Calculated properties

Crystal	Space group	System	Method	Remark	Result
ScCo2TaO6	R3	-	DFT (PBEsol)	doubtful: the gap is so narrow that the bands may be inverted	directional harmonic mean hole mass ⟨1/mh*⟩⁻¹ 1.031 m_e
BNH5Br	Cmc21	-	PBEsol+D3	doubtful	directional harmonic mean hole mass ⟨1/mh*⟩⁻¹ 1.496 m_e
CdHfN2	I41/amd	-	GLLB-SC	-	directional harmonic mean hole mass ⟨1/mh*⟩⁻¹ 0.619 m_e
Pb2SeTe	-	isolated sheet	DFT-LDA	-	directional harmonic mean hole mass ⟨1/mh*⟩⁻¹ 0.130 m_e
S7SeSn2Zr2	P3m1	-	r²SCAN+D3(BJ)	-	directional harmonic mean hole mass ⟨1/mh*⟩⁻¹ 0.574 m_e
AsGa4In3P6	R3m	-	r2SCAN meta-GGA	-	directional harmonic mean hole mass ⟨1/mh*⟩⁻¹ 0.209 m_e
AsBGaP	R3m	-	r2SCAN meta-GGA	-	directional harmonic mean hole mass ⟨1/mh*⟩⁻¹ 0.220 m_e
K2SI3Br3	Fmm2	-	SCAN	doubtful	directional harmonic mean hole mass ⟨1/mh*⟩⁻¹ 0.788 m_e
CaZnAsI	R-3m	-	r²SCAN+D4	-	directional harmonic mean hole mass ⟨1/mh*⟩⁻¹ 0.317 m_e
C6H12P2O8	P-1	-	r²SCAN+D3(BJ)	doubtful	directional harmonic mean hole mass ⟨1/mh*⟩⁻¹ 3.598 m_e
Cd2HgSTe4Zn2	P1	-	DFT (PBEsol)	-	directional harmonic mean hole mass ⟨1/mh*⟩⁻¹ 0.138 m_e
SnPt3S8	C2/m	-2.4% biaxial strain in the (100) plane	DFT-LDA	doubtful	directional harmonic mean hole mass ⟨1/mh*⟩⁻¹ 0.652 m_e
beta-O5V2	P2_1/m	-	LDA (VWN)	-	directional harmonic mean hole mass ⟨1/mh*⟩⁻¹ 2.268 m_e
Rb2S4SbSc	P2/m	-	HSE06 hybrid DFT	doubtful	directional harmonic mean hole mass ⟨1/mh*⟩⁻¹ 0.416 m_e
La2O6SrTi	R-3	-	r2SCAN meta-GGA	-	directional harmonic mean hole mass ⟨1/mh*⟩⁻¹ 1.568 m_e; Hill shear modulus 48.15 GPa; Young's modulus (Voigt–Reuss–Hill average) 126.0 GPa; single-crystal elastic constant C11 223.7 GPa; single-crystal elastic constant C12 94.75 GPa
CaPb2Te3	Immm	-	TASK	-	directional harmonic mean hole mass ⟨1/mh*⟩⁻¹ 0.208 m_e